{"compound": "BaMgGe", "space_group": "P4/nmm", "method": "r2SCAN meta-GGA", "bulk modulus B [GPa]": 35}
{"compound": "Ti₄Nb₄Pt₉", "space_group": "I4mm", "method": "DFT (PBEsol)", "bulk modulus B [GPa]": 238}
{"compound": "Hf₄Te₂₃", "space_group": "C2/m", "method": "r2SCAN+D4", "bulk modulus B [GPa]": 16}
{"compound": "KCu₆O₈", "space_group": "C2/m", "method": "r2SCAN+U+rVV10", "bulk modulus B [GPa]": 49}
{"compound": "NiMnSi₂O₆", "space_group": "P2₁/c", "method": "r2SCAN+U", "bulk modulus B [GPa]": 118}
{"compound": "Co₁₄Ni", "space_group": "P4₂/mnm", "method": "r2SCAN meta-GGA", "bulk modulus B [GPa]": 215}
{"compound": "RhInSn", "space_group": "Fmmm", "method": "r2SCAN meta-GGA", "bulk modulus B [GPa]": 109}
{"compound": "LiSrCaMg₂ScN₄", "space_group": "P2₁/m", "method": "r2SCAN meta-GGA", "bulk modulus B [GPa]": 96}
{"compound": "Rb₇LiHf₂₂Te₄₈", "space_group": "P1", "method": "r2SCAN+rVV10", "bulk modulus B [GPa]": 29}
{"compound": "Sc₄Ir₃Hg₂", "space_group": "R3̄m", "method": "r2SCAN meta-GGA", "bulk modulus B [GPa]": 99}
{"compound": "silver bismuth tetraiodide", "space_group": "P4₁22", "method": "r2SCAN+rVV10", "bulk modulus B [GPa]": 16}
{"compound": "Sr₂MnO₃", "space_group": "Pnma", "method": "r2SCAN+U", "bulk modulus B [GPa]": 83}
{"compound": "Rb₂MgAlGe₂", "space_group": "Pmma", "method": "r2SCAN meta-GGA", "bulk modulus B [GPa]": 25}
{"compound": "Ag₃Pb₂Ge₃P₆", "space_group": "I4̄3m", "method": "r2SCAN meta-GGA", "bulk modulus B [GPa]": 68}
{"compound": "Fe2(TeO3)3", "space_group": "P63/m", "method": "r2SCAN meta-GGA", "bulk modulus B [GPa]": 30}
{"compound": "Lu₃NiRh₂", "space_group": "P4/mmm", "method": "r2SCAN meta-GGA", "bulk modulus B [GPa]": 123}